First-principles data

Task: estimate the r²SCAN+rVV10//rev-vdW-DF2 result for HCOOH* → CHOH* + O* on Mo(110) precovered with 10.7 O/nm² (1.12 nm² cell) (remark: the same calculation in rev-vdW-DF2 missed its lab check on clean surfaces' barriers; the layer has a lower arrangement that the search missed; the barrier may be far too high, as the path may not begin at the reactant's lowest pose; counts from the reactant's rearranged layer; the top may be too high, as its layer is in a higher form than the reactant's; any barrier to entering the layer is left out).
Answer: energy of the transition state relative to the gas-phase reactant -0.13 eV

Q: What does optB88-vdW//rev-vdW-DF2 give for the reaction Ru(EtCp)(dmpd)* → Ru(dmpd)* + (EtCp)* on Ru(0001) precovered with 3.8 NH per nm² (1.59 nm² cell, dmpd: 2,4-dimethylpentadienyl) (remark: the same calculation in rev-vdW-DF2 missed its lab check on clean surfaces' barriers; any barrier to entering the layer is left out; the saddle is mainly another motion than the bond's breaking)?
A: The energy of the transition state relative to the gas-phase reactant is 0.22 eV.